crystal; space group; method; result
monoclinic La₆Si₂N; P2₁/c; r2SCAN; "electron occupation of the 2p subshell per nitrogen atom 3.9; barycentre of the filled part of the N 2p band referenced to the Fermi energy -3.24 eV"
tetragonal Ga₄InZn₃Ca₂; P-4m2; r2SCAN; "electron occupation of the 4s subshell per gallium atom 1.4; barycentre of the filled part of the Ga 4s band referenced to the Fermi energy -6.33 eV; electron occupation of the 4p subshell per gallium atom 2.9; barycentre of the filled part of the Ga 4p band referenced to the Fermi energy -2.75 eV"
tetragonal Zn₂Cu₃V; P4/mmm; r2SCAN; "electron occupation of the 3d subshell per vanadium atom 4.0; barycentre of the filled part of the V 3d band referenced to the Fermi energy -1.46 eV; electron occupation of the 3d subshell per copper atom 9.8; barycentre of the filled part of the Cu 3d band referenced to the Fermi energy -3.32 eV; electron occupation of the 3d subshell per zinc atom 10; barycentre of the filled part of the Zn 3d band referenced to the Fermi energy -7.80 eV"
β-B₆O; -; r2SCAN; "electron occupation of the 2p subshell per boron atom 2.1; normalized first moment of the occupied B 2p projected density of states about the VBM -4.56 eV; electron occupation of the 2p subshell per oxygen atom 4.6; normalized first moment of the occupied O 2p projected density of states about the VBM -7.13 eV"
cubic double perovskite FeCoLa₂O₆; -; r2SCAN+U; "electron occupation of the 3d subshell per iron atom 5.6; normalized first moment of the occupied Fe 3d projected density of states about the VBM -5.50 eV; electron occupation of the 2p subshell per oxygen atom 5.0; normalized first moment of the occupied O 2p projected density of states about the VBM -2.60 eV"
monoclinic Zn₂Mg₃Y₂; C2/m; r2SCAN; "electron occupation of the 4d subshell per yttrium atom 2.6; barycentre of the filled part of the Y 4d band referenced to the Fermi energy -1.43 eV; electron occupation of the 3d subshell per zinc atom 9.9; barycentre of the filled part of the Zn 3d band referenced to the Fermi energy -7.33 eV"
TiCuIn2; P4/mmm; r2SCAN; "electron occupation of the 5p subshell per indium atom 2.4; barycentre of the filled part of the In 5p band referenced to the Fermi energy -3.43 eV"
orthorhombic Ga₂RuLa; Pnma; r2SCAN; "electron occupation of the 5d subshell per lanthanum atom 2.1; barycentre of the filled part of the La 5d band referenced to the Fermi energy -2.55 eV; electron occupation of the 4f subshell per lanthanum atom 0.2; barycentre of the filled part of the La 4f band referenced to the Fermi energy -1.74 eV; electron occupation of the 4d subshell per ruthenium atom 7.4; barycentre of the filled part of the Ru 4d band referenced to the Fermi energy -2.26 eV"
tetragonal Cd₅OS₄; I-4m2; r2SCAN; "electron occupation of the 4d subshell per cadmium atom 10; normalized first moment of the occupied Cd 4d projected density of states about the VBM -7.39 eV; electron occupation of the 2p subshell per oxygen atom 5.3; normalized first moment of the occupied O 2p projected density of states about the VBM -1.91 eV; electron occupation of the 3p subshell per sulfur atom 5.2; normalized first moment of the occupied S 3p projected density of states about the VBM -1.94 eV"
orthorhombic RuLa₂B₁₀; Pbam; r2SCAN; "electron occupation of the 2p subshell per boron atom 2.4; barycentre of the filled part of the B 2p band referenced to the Fermi energy -4.60 eV"
NaLi2PS4; I-42m; r2SCAN; "electron occupation of the 3p subshell per phosphorus atom 2.8; electron occupation of the 3p subshell per sulfur atom 4.9; normalized first moment of the occupied S 3p projected density of states about the VBM -1.95 eV"
tetragonal PbFr₂Br₂Cl₂; I4/mmm; r2SCAN+rVV10; "electron occupation of the 6s subshell per lead atom 2.0; normalized first moment of the occupied Pb 6s projected density of states about the VBM -6.55 eV; electron occupation of the 6p subshell per lead atom 1.4; electron occupation of the 4p subshell per bromine atom 5.6; normalized first moment of the occupied Br 4p projected density of states about the VBM -1.59 eV; electron occupation of the 3p subshell per chlorine atom 5.6"
Cs2AgCuCl4; Fddd; r2SCAN+rVV10; "electron occupation of the 5p subshell per cesium atom 6.0; normalized first moment of the occupied Cs 5p projected density of states about the VBM -8.40 eV; electron occupation of the 4d subshell per silver atom 9.9; normalized first moment of the occupied Ag 4d projected density of states about the VBM -3.21 eV; electron occupation of the 3d subshell per copper atom 9.9; normalized first moment of the occupied Cu 3d projected density of states about the VBM -0.49 eV"
monoclinic SnHgKBr₅; C2/c; r2SCAN+rVV10; "electron occupation of the 3p subshell per potassium atom 6.0; normalized first moment of the occupied K 3p projected density of states about the VBM -13.27 eV; electron occupation of the 5d subshell per mercury atom 10; normalized first moment of the occupied Hg 5d projected density of states about the VBM -6.66 eV; electron occupation of the 5s subshell per tin atom 2.0; normalized first moment of the occupied Sn 5s projected density of states about the VBM -5.07 eV"
triclinic C₈H₁₂Cd₂O₁₁; P-1; r2SCAN+rVV10; "electron occupation of the 4d subshell per cadmium atom 10; normalized first moment of the occupied Cd 4d projected density of states about the VBM -5.94 eV; electron occupation of the 1s subshell per hydrogen atom 0.5; normalized first moment of the occupied H 1s projected density of states about the VBM -5.64 eV; electron occupation of the 2p subshell per carbon atom 2.4; normalized first moment of the occupied C 2p projected density of states about the VBM -5.02 eV"
orthorhombic RuLa₃Ge₂; Pnma; r2SCAN; "electron occupation of the 5d subshell per lanthanum atom 2.1; barycentre of the filled part of the La 5d band referenced to the Fermi energy -1.81 eV; electron occupation of the 4f subshell per lanthanum atom 0.2; barycentre of the filled part of the La 4f band referenced to the Fermi energy -1.28 eV; electron occupation of the 4d subshell per ruthenium atom 7.3; barycentre of the filled part of the Ru 4d band referenced to the Fermi energy -1.95 eV"
tetragonal InYLa₂; I4/mmm; r2SCAN; "electron occupation of the 5s subshell per indium atom 1.2; barycentre of the filled part of the In 5s band referenced to the Fermi energy -5.41 eV; electron occupation of the 5p subshell per indium atom 2.2; barycentre of the filled part of the In 5p band referenced to the Fermi energy -1.48 eV"
CsLiHfS3; Cmcm; r2SCAN; "electron occupation of the 5p subshell per cesium atom 6.0; normalized first moment of the occupied Cs 5p projected density of states about the VBM -7.72 eV; electron occupation of the 5d subshell per hafnium atom 2.6; electron occupation of the 3p subshell per sulfur atom 4.9; normalized first moment of the occupied S 3p projected density of states about the VBM -1.87 eV"
trigonal Y₂CH₂; P-3m1; r2SCAN; "electron occupation of the 4d subshell per yttrium atom 1.8; electron occupation of the 2p subshell per carbon atom 3.4; barycentre of the filled part of the C 2p band referenced to the Fermi energy -1.15 eV; electron occupation of the 1s subshell per hydrogen atom 1.2; barycentre of the filled part of the H 1s band referenced to the Fermi energy -4.33 eV"
hexagonal In₂Ag₃Ca; P6₃/mmc; r2SCAN; "electron occupation of the 4d subshell per silver atom 9.8; barycentre of the filled part of the Ag 4d band referenced to the Fermi energy -5.22 eV; electron occupation of the 5s subshell per indium atom 1.5; barycentre of the filled part of the In 5s band referenced to the Fermi energy -5.50 eV; electron occupation of the 5p subshell per indium atom 2.5; barycentre of the filled part of the In 5p band referenced to the Fermi energy -2.78 eV"
ZrTi7Ni5; Imm2; r2SCAN; "electron occupation of the 4d subshell per zirconium atom 3.3; barycentre of the filled part of the Zr 4d band referenced to the Fermi energy -1.65 eV; electron occupation of the 3d subshell per titanium atom 3.0; barycentre of the filled part of the Ti 3d band referenced to the Fermi energy -1.58 eV; electron occupation of the 3d subshell per nickel atom 8.8; barycentre of the filled part of the Ni 3d band referenced to the Fermi energy -2.48 eV"
rhombohedral Au₂AgPtBa₆; R3; r2SCAN; "electron occupation of the 5p subshell per barium atom 6.0; barycentre of the filled part of the Ba 5p band referenced to the Fermi energy -14.39 eV; electron occupation of the 5d subshell per platinum atom 9.5; barycentre of the filled part of the Pt 5d band referenced to the Fermi energy -2.98 eV; electron occupation of the 4d subshell per silver atom 9.9; barycentre of the filled part of the Ag 4d band referenced to the Fermi energy -5.01 eV"
orthorhombic GaCo₅Sc₆; Immm; r2SCAN; "electron occupation of the 4p subshell per gallium atom 2.9; barycentre of the filled part of the Ga 4p band referenced to the Fermi energy -2.21 eV"
orthorhombic AuYSrTe₂S; Cmcm; r2SCAN+rVV10; "electron occupation of the 4d subshell per yttrium atom 1.9; electron occupation of the 5d subshell per gold atom 9.7; normalized first moment of the occupied Au 5d projected density of states about the VBM -4.31 eV; electron occupation of the 5s subshell per tellurium atom 1.8; normalized first moment of the occupied Te 5s projected density of states about the VBM -11.13 eV; electron occupation of the 5p subshell per tellurium atom 4.8"
monoclinic Al₅Pd₁₃; C2/m; r2SCAN; "electron occupation of the 4d subshell per palladium atom 9.4; barycentre of the filled part of the Pd 4d band referenced to the Fermi energy -3.10 eV; electron occupation of the 3p subshell per aluminum atom 1.9; barycentre of the filled part of the Al 3p band referenced to the Fermi energy -4.00 eV"
monoclinic AmNaBO₃; C2/m; r2SCAN; "electron occupation of the 2p subshell per oxygen atom 4.9; barycentre of the filled part of the O 2p band referenced to the Fermi energy -6.50 eV"
tetragonal InMn₂Ti₃; P4/mmm; r2SCAN; "electron occupation of the 5p subshell per indium atom 2.6; barycentre of the filled part of the In 5p band referenced to the Fermi energy -3.20 eV"
orthorhombic InAuLa₂Se₅; Cmc2₁; r2SCAN+rVV10; "electron occupation of the 5d subshell per lanthanum atom 1.8; electron occupation of the 4f subshell per lanthanum atom 0.2; normalized first moment of the occupied La 4f projected density of states about the VBM -1.56 eV; electron occupation of the 5d subshell per gold atom 9.6; normalized first moment of the occupied Au 5d projected density of states about the VBM -3.72 eV; electron occupation of the 5s subshell per indium atom 1.0"
monoclinic SnCu₂F₈; C2/m; r2SCAN+U; "electron occupation of the 3d subshell per copper atom 9.1; normalized first moment of the occupied Cu 3d projected density of states about the VBM -3.01 eV; electron occupation of the 5s subshell per tin atom 0.5; normalized first moment of the occupied Sn 5s projected density of states about the VBM -7.60 eV; electron occupation of the 5p subshell per tin atom 0.6; normalized first moment of the occupied Sn 5p projected density of states about the VBM -4.99 eV"
trigonal Ta₆BaCsCl₁₈; P-31c; r2SCAN+rVV10; "electron occupation of the 5p subshell per cesium atom 6.0; barycentre of the filled part of the Cs 5p band referenced to the Fermi energy -8.58 eV; electron occupation of the 5p subshell per barium atom 6.0; barycentre of the filled part of the Ba 5p band referenced to the Fermi energy -13.15 eV; electron occupation of the 5d subshell per tantalum atom 3.5; barycentre of the filled part of the Ta 5d band referenced to the Fermi energy -3.46 eV"
tetragonal FeLaB; P4/nmm; r2SCAN+rVV10; "electron occupation of the 5d subshell per lanthanum atom 2.2; barycentre of the filled part of the La 5d band referenced to the Fermi energy -1.85 eV; electron occupation of the 4f subshell per lanthanum atom 0.2; barycentre of the filled part of the La 4f band referenced to the Fermi energy -1.50 eV; electron occupation of the 3d subshell per iron atom 6.7; barycentre of the filled part of the Fe 3d band referenced to the Fermi energy -2.69 eV"
monoclinic Al₄CdO₇; C2/c; r2SCAN; "electron occupation of the 4d subshell per cadmium atom 9.9; normalized first moment of the occupied Cd 4d projected density of states about the VBM -6.00 eV; electron occupation of the 3p subshell per aluminum atom 0.7; normalized first moment of the occupied Al 3p projected density of states about the VBM -3.51 eV; electron occupation of the 2p subshell per oxygen atom 5.2; normalized first moment of the occupied O 2p projected density of states about the VBM -2.51 eV"